Simulation summary

HSE06 on r²SCAN geometries run on amorphous InGaZnO4, Ga atom (bonded to 4 O; 3.96 Å from the defect) at interstitial H (charge -1; as H on metal; nearest metals In at 1.9 Å, In at 2.2 Å, Ga at 2.6 Å, Ga at 2.6 Å and Zn at 2.8 Å) (remark: such values missed their lab check; a learned potential made the glass; usually not the lowest form at this charge) finished: ⁷¹Ga quadrupole coupling constant (C_Q) = 20.0 MHz